Computed values

## gaseous PClBr2, name: dibromochlorophosphine
ωB97M-V//ωB97X-D3(BJ) results
remark: not checked against measurements
adiabatic ionization energy: 9.50 eV
vertical electron affinity: 0.08 eV
adiabatic electron affinity: 1.58 eV
anion vertical detachment energy: 3.71 eV

## gaseous PtMe2(OH), name: hydroxodimethylplatinum
ωB97M-V//ωB97X-D3(BJ) results
remark: not checked against measurements
adiabatic ionization energy: 7.90 eV

## gaseous V(NEtMe)2, name: bis(ethylmethylamido)vanadium
B2GP-PLYP-D3(BJ)//ωB97X-D3(BJ) results
remark: not checked against measurements
adiabatic ionization energy: 5.53 eV
adiabatic electron affinity: 0.23 eV
anion vertical detachment energy: 0.54 eV

## gaseous LaBr3, name: lanthanum tribromide
PBE0-D3(BJ)//ωB97X-D3(BJ) results
remark: not checked against measurements
adiabatic ionization energy: 9.31 eV
vertical electron affinity: 1.54 eV
adiabatic electron affinity: 1.65 eV
anion vertical detachment energy: 1.75 eV

## gaseous LaCl2, name: lanthanum dichloride
PBE0-D3(BJ)//ωB97X-D3(BJ) results
remark: not checked against measurements
adiabatic ionization energy: 5.94 eV
vertical electron affinity: 1.10 eV
adiabatic electron affinity: 1.12 eV
anion vertical detachment energy: 1.22 eV

## gaseous FeF3, name: iron trifluoride
CCSD(T)//ωB97X-D3(BJ) results
remark: not checked against measurements; a large triples correction
adiabatic ionization energy: 12.85 eV

## gaseous GeF3(PH3), name: trifluoro(phosphine)germanium
ωB97M-V//ωB97X-D3(BJ) results
remark: not checked against measurements
adiabatic ionization energy: 7.14 eV

## gaseous V, name: vanadium atom
ωB97M-V//ωB97X-D3(BJ) results
remark: not checked against measurements; a ground state's spin is unsure
adiabatic ionization energy: 6.62 eV

## gaseous GeHCl, name: chlorogermylene
CCSD(T)//ωB97X-D3(BJ) results
remark: not checked against measurements
adiabatic ionization energy: 9.43 eV
vertical electron affinity: 1.11 eV
adiabatic electron affinity: 1.28 eV
anion vertical detachment energy: 1.42 eV

## gaseous AsCl3, name: arsenic trichloride
r2SCAN-D4//ωB97X-D3(BJ) results
remark: not checked against measurements
adiabatic ionization energy: 10.20 eV
adiabatic electron affinity: 1.87 eV
anion vertical detachment energy: 3.67 eV

## gaseous Mo(OMe)3, name: trimethoxomolybdenum
PBE0-D3(BJ)//ωB97X-D3(BJ) results
remark: not checked against measurements; a ground state's spin is unsure
adiabatic ionization energy: 6.60 eV

## gaseous SeMe2, name: dimethylselenium
r2SCAN-D4//ωB97X-D3(BJ) results
remark: not checked against measurements
adiabatic ionization energy: 8.13 eV

## gaseous RuBr3, name: ruthenium tribromide
PBE0-D3(BJ)//ωB97X-D3(BJ) results
remark: not checked against measurements; a ground state's spin is unsure
adiabatic ionization energy: 9.06 eV

## gaseous Zn(OMe), name: methoxozinc
B2GP-PLYP-D3(BJ)//ωB97X-D3(BJ) results
remark: not checked against measurements; the ion is at best metastable
adiabatic ionization energy: 8.36 eV

## gaseous GaEt3, name: triethylgallium (TEGa)
r2SCAN-D4//ωB97X-D3(BJ) results
remark: not checked against measurements
adiabatic ionization energy: 7.67 eV

## gaseous BH2F, name: fluoroborane
r2SCAN-D4//ωB97X-D3(BJ) results
adiabatic ionization energy: 11.57 eV